Computed values

asymmetric 52.2° grain boundary (3 -4 0)/(2 -11 10) (Σ75) in bcc Ta | PBEsol+SOC + Landauer transport (remark: the same calculation in r2SCAN missed its lab check; may depend on the cell's size; may not be converged) | resistance–area product (RA) 0.759 fΩ m² | average electron reflection coefficient 57.1 % | area-normalised Landauer conductance, G/A 0.7519 ×10¹⁵ S/m²
Σ11 (113)[1-10] symmetric tilt grain boundary in L12 Al3Sc | LAK + Landauer transport (remark: the same calculation in r2SCAN missed its lab check on pure metals' clean boundaries) | resistance–area product (RA) 1.78 fΩ m² | average electron reflection coefficient 50.3 % | area-normalised Landauer conductance, G/A 0.2831 ×10¹⁵ S/m²
fcc Ir(111)/NaCl-type TiN(001) (4 atomic layers)/fcc Ir(111) stack, listed from the bottom up, matched at 16:11:16 surface cells, strained by up to 2.4%, each crystal's close-packed rows turned from the last one's by 4° then 4°, the two leads aligned | LAK + Landauer transport (remark: the same calculation in r2SCAN missed its lab check on sharp joins of pure metals; an idealized interface; a lower structure may exist) | resistance–area product (RA) 2.70 fΩ m² | average electron reflection coefficient 83.5 % | area-normalised Landauer conductance, G/A 0.3094 ×10¹⁵ S/m²
L10 TiAl(101) / 4 atomic planes of hcp Ru(0001) / L10 TiAl(101) junction, listed from the bottom up, matched at 2:4:2 surface cells, strained by up to 2.7%, close-packed rows parallel, the two leads aligned | PBEsol + Landauer transport (remark: the same calculation in r2SCAN missed its lab check on sharp joins of pure metals; an idealized interface; its magnetic state is unsure) | resistance–area product (RA) 1.44 fΩ m² | average electron reflection coefficient 55.8 % | area-normalised Landauer conductance, G/A 0.3883 ×10¹⁵ S/m²
Σ5 (740)/(810)[001] asymmetric tilt grain boundary in fcc Cu | PBEsol + Landauer transport (remark: the same calculation in r2SCAN missed its lab check) | resistance–area product (RA) 0.195 fΩ m² | ⟨R⟩ for electrons impinging from the (740) grain 19.6 % | ⟨R⟩ for electrons impinging from the (810) grain 16.8 % | area-normalised Landauer conductance, G/A 0.9341 ×10¹⁵ S/m²
the CsCl-type NiAl(110) / 6.9 C atoms per nm² / CsCl-type NiAl(110) junction, listed from the bottom up, close-packed rows parallel | r2SCAN + Landauer transport (remark: this method missed its lab check on sharp joins of pure metals; an idealized interface; a lower structure may exist) | resistance–area product (RA) 0.729 fΩ m² | average electron reflection coefficient 42.8 % | area-normalised Landauer conductance, G/A 0.5872 ×10¹⁵ S/m²
(11-21) twin grain boundary in WC-structured TaN | LAK + Landauer transport (remark: the same calculation in r2SCAN missed its lab check on pure metals' clean boundaries; sensitive to the cell, as the crystal has few channels) | resistance–area product (RA) 41.1 fΩ m² | average electron reflection coefficient 52.7 % | area-normalised Landauer conductance, G/A 0.01281 ×10¹⁵ S/m²
antiphase boundary on (1 0 0) with displacement vector 1/3[0 0 1] in C11b MoSi2 | r2SCAN + Landauer transport (remark: this method missed its lab check on pure metals' clean boundaries; sensitive to the cell, as the crystal has few channels) | resistance–area product (RA) 9.82 fΩ m² | average electron reflection coefficient 51.6 % | area-normalised Landauer conductance, G/A 0.05257 ×10¹⁵ S/m²